Simulation summary

HSEsol run on Ge₁₅PoSb₃₂Zn₁₆ [No. 81] finished: magnetic moment = 0.00 μB/atom
r²SCAN run on Ba₄Mo₁₄N₂₁ [No. 174] finished: magnetic moment = 0.00 μB/atom
r2SCAN+rVV10 run on AgCsLa₂Se₄ [No. 160] finished: magnetic moment = 0.00 μB/atom
r²SCAN run on FeMo₁₇NiS₃₉Ti₃ [No. 1] (remark: the magnetic order is undecided) finished: magnetic moment = 0.07 μB/atom
r2SCAN+rVV10 run on indium arsenide [No. 136] finished: magnetic moment = 0.00 μB/atom
r²SCAN run on Hf6CN5 [C2/m] finished: magnetic moment = 0.00 μB/atom
r²SCAN run on Fe6CoGe [R-3m] finished: magnetic moment = 2.21 μB/atom
r²SCAN run on LaMgAl3C2N2 [C2/m] finished: magnetic moment = 0.00 μB/atom
r²SCAN run on Hf3PdSb7 [Pnma] finished: magnetic moment = 0.00 μB/atom
r²SCAN run on NaRh₂Sn₂ [No. 127] finished: magnetic moment = 0.00 μB/atom
r²SCAN run on AuO₃Zn₂ [No. 10] finished: magnetic moment = 0.00 μB/atom
GGA-PBEsol run on AlPd₄SnY₂ [No. 123] finished: magnetic moment = 0.00 μB/atom
r2SCAN+rVV10 run on CsRbS₂SnTe [No. 12] finished: magnetic moment = 0.00 μB/atom
r2SCAN+rVV10 run on EuHg₄P₁₂Te [No. 174] (remark: the magnetic order is undecided) finished: magnetic moment = 0.39 μB/atom
GGA-PBEsol run on B₂CdKPt₄ [No. 121] finished: magnetic moment = 0.00 μB/atom
r2SCAN+rVV10 run on BaLa2PdPt2 [Pnma] finished: magnetic moment = 0.00 μB/atom